AlBiO$_{3}$(11-20) surface in R-3, #148, film thickness 7.6 Å by DFT-PBEsol -> specific surface energy 0.81 J/m2
orthorhombic NiGe in Pnma, (001) surface, 5.7 Å film by optB88-vdW (remark: doubtful: it includes the strain energy of another functional's geometry) -> specific surface energy 1.47 J/m2
Pd2GeSi in Pmc21, (010) surface, 18.5 Å film by PBE+rVV10L (remark: doubtful: it includes the strain energy of another functional's geometry) -> specific surface energy 1.72 J/m2
FeCoPtNi in P4mm, (110) surface, 7.3 Å film by PET-OMat-S (machine-learned potential) -> specific surface energy 2.18 J/m2
CdHgSTe(11-20) surface in P3m1, #156, film thickness 4.4 Å by DFT (LDA) (remark: doubtful: it includes the strain energy of another functional's geometry) -> specific surface energy 0.31 J/m2
La$_{2}$Sb(100) surface in I4/mmm, #139, film thickness 7.0 Å by DFT-PBE -> specific surface energy 0.79 J/m2
Na$_{2}$LiCo$_{3}$O$_{6}$(100) surface in C2/m, #12, film thickness 6.3 Å by DFT-PBE -> specific surface energy 0.70 J/m2
Ag$_{2}$O$_{3}$(010) surface in Fdd2, #43, film thickness 12.9 Å by SevenNet-l3i5 (machine-learned potential) -> specific surface energy 0.83 J/m2